First-principles data

crystal  symmetry  case  method  remark  result
wurtz-stannite Cu2FeS4Si  -  Ga on the Si site (Ga_Si), 1 of 4 replaced  r2SCAN  doubtful: the moment doesn't fit the electron count, so bands are partly filled on this k-mesh  calculated width of the largest electronic gap close to EF 0.501 eV; calculated ε(lowest unoccupied) − ε(highest occupied) 0.000 eV
AgAl8  I4/mmm  -  r2SCAN  -  density of electronic states g(E) within roughly 0.2 eV on either side of the Fermi level 0.307 states/eV per atom
PdSe3SnTe  P21  -  HSE06  doubtful: it includes the strain energy of another functional's geometry  mixing energy relative to PdSnSe4 and PdSnTe4 in the P21/c structure -28.20 meV/atom
Ag2Au6Sn  Imm2  -  vdW-DF2  -  calculated VBM–CBM gap 0.0 eV